Calculated properties

compound  space group  system  theory  remark  result
LuNiAl2  Cmcm  at the r2SCAN equilibrium geometry, lattice constants ordered a < c < b  HSE  -  ballistic conductance per area (across the (001) plane) 0.338 ×10¹⁵ S/m²; ballistic conductance per area (across the (100) plane) 0.551 ×10¹⁵ S/m²; ballistic conductance per area (across the (010) plane) 0.374 ×10¹⁵ S/m²; ballistic conductance per area (across the (110) plane) 0.546 ×10¹⁵ S/m²; ballistic conductance per area (across the (101) plane) 0.504 ×10¹⁵ S/m²; ballistic conductance per area (across the (011) plane) 0.390 ×10¹⁵ S/m²
Mo(110) (clean surface)  -  methanesulfonic acid adsorbed, lateral cell area: 1.12 nm²  r²SCAN+rVV10  a lower, reacted state exists  shortest distance from the molecule's O to the surface's Mo 2.32 Å; elongation of the molecule's most stretched O-H bond on adsorption 7 %; net Bader charge of the adsorbed molecule -0.18 e
pristine monoclinic HfO2(-111)  -  N atom (bonded to 2 H and C, and to Hf of the surface; donating an H bond to O) of intact adsorbed aniline, surface coverage 0.76 nm⁻²  r²SCAN on r²SCAN+rVV10 geometries  -  Bader charge of N (ground state) -1.29 e; Bader charge of N (with the core hole, counting its charge) -1.28 e; adsorbate's gain of Bader electrons with the core hole (which overstates the charge transfer) 0.17
amorphous SiO2 with 4.1 OH/nm²  -  reaction Ru(dmbd)(CO)3 → Ru(dmbd)(CO)2* + CO (Ru(dmbd)(CO)3 = tricarbonyl(2,3-dimethylbutadiene)ruthenium) at a full inhibitor layer of (dimethylamino)trimethylsilane (bound by SiMe3(NMe2) + H* → SiC3H9* + C2H7N; 2.8 per nm²), less one molecule per cell,, lateral cell area: 1.45 nm²  rev-vdW-DF2//r²SCAN+rVV10  not checked against measurements; a spectator ligand has slipped on or left its metal; one patch of a glass that a learned potential made; the slab has a lower form  reaction energy (from the separated reactants to the separated products) 2.00 eV
an O vacancy in amorphous InGaZnO4  -  168-atom sample no. 4  HSE06 + transition-state theory with r²SCAN prefactors  a learned potential made the glass; not checked against measurements  activation energy of the defect's diffusivity (charge +2, 100 to 400 °C) 1.51 eV; log10 of the diffusivity's Arrhenius prefactor in cm²/s (charge +2, 100 to 400 °C) -1.0
zinc-blende InP  F-43m  Al on In's site, with the pure elements as reservoirs  HSE  not checked against measurements  formation energy with Fermi level in mid gap -0.72 eV; most stable charge with Fermi level in mid gap 0.00 e; formation energy with Fermi level at valence band top (charge 0) -0.72 eV
Ru(0001) (clean surface)  -  reaction [C4H9S]* + HfI4 → I* + [C4H9S]HfI3 at a full inhibitor layer of butanethiol (bound by BuSH → C4H9S* + ½ H2; 5.7 per nm²), less one molecule per cell,, lateral cell area: 1.57 nm²  r²SCAN+rVV10  not checked against measurements; a lower path may exist; from a constrained structure, not a true saddle; the top may be a constrained point on the way into the layer  transition-state energy (relative to the separated reactants) 0.89 eV
bare TiN(100) versus amorphous SiO2 with 4.1 OH per nm²  -  initial uptake of bis(cyclopentadienyl)dihydridomolybdenum after the inhibitor acetylacetone (enol) (100 Pa; a full layer wherever it stays), precursor at 10 Pa  transition-state theory on optB88-vdW//r²SCAN+rVV10 (no better than guessing on published processes)  r2SCAN+rVV10 missed its lab check on sticking probabilities; first steps on ideal surfaces, not a film's selectivity; one patch of a glass that a learned potential made; the slab has a lower form; this approach missed its lab check on selectivity; uptake on SiO2 may be too high; uptake on TiN(100) may be too low  log10 of the uptake rate on TiN(100) over that on SiO2 (350 °C) -39.1